Simulation summary

| compound | space group | method | result |
|---|---|---|---|
| C14H12Cl2CuN4S2 | No. 4 | r2SCAN+rVV10 | electron mass (at 9° from [10−1]) 44 m_e |
| CaPd4P3 | No. 123 | r²SCAN | colour CIELAB (L*) 68; colour CIELAB (a*) 7; colour CIELAB (b*) 8; colour CIELAB (C*) 11 |
| EuRh2Si2 | I4/mmm | r²SCAN | states at the Fermi level per eV per atom of its element (Eu 5d) 0.43; states at the Fermi level per eV per atom of its element (Eu 4f) 1.11; states at the Fermi level per eV per atom of its element (Rh 4d) 0.26; states at the Fermi level per eV per atom of its element (Si 3p) 0.20 |
| CsC3N3Se3 | No. 15 | r2SCAN+rVV10 | electron mass (along [101]) 0.23 m_e; electron mass (at 22° from [10−1]) 31 m_e |